DFT results

Calculations on a free-standing (111) film of 5 cation layers cut from polar orthorhombic (Pca21) ZrO2 (polar axis c, at +3% biaxial strain, with 1 × (OH⁻ added on the positive face and H⁺ added on the negative face) per 49 Å² cell) with r²SCAN+rVV10 (remark: not checked against measurements) yield a polar displacement ratio u$_{mid}$/u$_{bulk}$ (mid-film component along u$_{bulk}$) of 113 %, a magnitude of the in-plane cation–anion polar displacement at the film center of 0.221 Å and a mid-slab polar offset of cations from anions in the direction of the positive surface of 0.162 Å.
Calculations on a freestanding Hf$_{0.5}$Zr$_{0.5}$O$_{2}$ membrane with (110) faces and 8 cation layers, derived from the polar oIII polymorph (Pca2_1) (polarization along c, alternating Hf and Zr planes, 1 O per 37 Å² cell on each surface replaced by 2 F each) with r²SCAN+rVV10 (remark: not checked against measurements) yield a polar displacement ratio u$_{mid}$/u$_{bulk}$ (mid-film component along u$_{bulk}$) of 89 %, a magnitude of the in-plane cation–anion polar displacement at the film center of 0.258 Å and a magnitude of the out-of-plane cation off-centering relative to the anions at the slab center of 0.000 Å.
Calculations on a freestanding HfO$_{2}$ membrane with (011) faces and 8 cation layers, derived from the polar oIII polymorph (Pca2_1) (polar axis along c, 1 H$_{2}$O adsorbed on each surface and 1 H⁺ transferred from the positive to the negative surface per 37 Å² cell) with r²SCAN+rVV10 (remark: not checked against measurements) yield a polar displacement ratio u$_{mid}$/u$_{bulk}$ (mid-film component along u$_{bulk}$) of 106 %, a magnitude of the in-plane cation–anion polar displacement at the film center of 0.214 Å and a mid-slab polar offset of cations from anions in the direction of the positive surface of 0.219 Å.
Calculations on a free-standing (11-20) film of 10 cation layers cut from wurtzite (P63mc) AlN (with 3 H2O taken up on each face per 27 Å² cell) with r²SCAN+rVV10 (remark: not checked against measurements) yield a polar displacement ratio u$_{mid}$/u$_{bulk}$ (mid-film component along u$_{bulk}$) of 100 %, a magnitude of the in-plane cation–anion polar displacement at the film center of 0.590 Å and a magnitude of the out-of-plane cation off-centering relative to the anions at the slab center of 0.000 Å.
With r²SCAN+rVV10, we obtain for the 6-cation-layer free-standing (0001) slab of hexagonal wurtzite GaN (P63mc) ((2×2) cell, OH⁻(ads) on the (+) face, H⁺(ads) on the (−) face, 3 of each per 35 Å²) (remark: not checked against measurements) a polar displacement ratio u$_{mid}$/u$_{bulk}$ (mid-film component along u$_{bulk}$) of 101 %, a magnitude of the in-plane cation–anion polar displacement at the film center of 0.000 Å and a mid-slab polar offset of cations from anions in the direction of the positive surface of 0.647 Å.
With r²SCAN+rVV10, we obtain for the 3-cation-layer free-standing (0001) slab of hexagonal wurtzite ZnO (P63mc) (cell: 2×2, cell area: 36 Å², adsorbates per cell: 2 × (F⁻ on positive face + H⁺ on negative face)) (remark: not checked against measurements) a polar displacement ratio u$_{mid}$/u$_{bulk}$ (mid-film component along u$_{bulk}$) of 102 %, a magnitude of the in-plane cation–anion polar displacement at the film center of 0.008 Å and a mid-slab polar offset of cations from anions in the direction of the positive surface of 0.636 Å.